We ran r²SCAN on O on N's site with added H near the interface of Al2O3 on GaN(0001) (interface 2 (Al₂O₃ on N-polar GaN(0001̄)), 6.2 Å into the GaN) (remark: one site in one model; the passivant doesn't stay bonded at the defect; not checked against measurements) and found that its binding energy (positive if bound) relative to interstitial H 5.1 Å into the GaN (Fermi level at the VBM of GaN) is -0.32 eV, its binding energy (positive if bound) relative to interstitial H 5.1 Å into the GaN (Fermi level at mid-gap of GaN) is -0.32 eV and its binding energy (positive if bound) relative to interstitial H 5.1 Å into the GaN (Fermi level at the CBM of GaN) is 0.89 eV.